First-principles data

compound & space group & case & functional & remark & surface energy [J/m2] \\
\hline
TiPd2Au4 & C2/m & (100) surface, 4.5 Å film & DFT (PBEsol) & - & 1.6 \\
Nb3VGa2C2 & P3m1, trigonal & (11-20) slab, thickness t = 6.1 Å & DFT (PBEsol) & - & 2.7 \\
InNiO3 & R3c, rhombohedral & (11-20) slab, thickness t = 10.4 Å & DFT (r2SCAN) & - & 1.3 \\
hexagonal Laves phase MgIr2 & - & (10-10) slab, thickness t = 4.5 Å & MACE-MPA-0 (machine-learned potential) & - & 1.7 \\
SrIrCuZn & R3m & (11-20) surface, 10.7 Å film & DFT-LDA & doubtful: it includes the strain energy of another functional's geometry & 1.3 \\
HfGe2 & Cmcm & (100) surface, 9.5 Å film & DFT (r2SCAN) & doubtful: the cell's symmetry or starting geometry may have kept it from a lower structure & 1.7 \\
IrSbP & P21/c, monoclinic & (001) slab, thickness t = 8.6 Å & PET-OMat-S (machine-learned potential) & - & 1.2 \\
BaMn2Bi2 & I4/mmm, tetragonal & (101) slab, thickness t = 4.3 Å & DFT (r2SCAN) & not the ground state & 0.5 \\
Al2SSe2 & Imm2, orthorhombic & (010) slab, thickness t = 11.3 Å & DFT-LDA & doubtful: it includes the strain energy of another functional's geometry & 0.7 \\
Zr2CuSi4 & Cmcm, orthorhombic & (001) slab, thickness t = 5.5 Å & PET-OMat-S (machine-learned potential) & - & 1.7 \\
Sc4RuPd3 & P4/mmm, tetragonal & (110) slab, thickness t = 11.3 Å & DFT (r2SCAN) & - & 1.6 \\
Rb2PdCl3I & Amm2, orthorhombic & (110) slab, thickness t = 4.1 Å & PET-OMat-S (machine-learned potential) & - & 0.1 \\
NbPdSi & Pnma, orthorhombic & (110) slab, thickness t = 8.1 Å & r2SCAN+rVV10 & doubtful: it includes the strain energy of another functional's geometry & 2.6 \\
MgPtPdGe & F-43m, cubic & (110) slab, thickness t = 4.4 Å & hybrid DFT (HSE06) & doubtful: it includes the strain energy of another functional's geometry & 0.8 \\
FeCo4Pt5 & Pmmm, orthorhombic & (110) slab, thickness t = 6.5 Å & DFT (r2SCAN) & - & 1.8 \\
Ta6CrRu & I4/mmm & (100) surface, 6.7 Å film & r2SCAN+rVV10 & - & 3.2 \\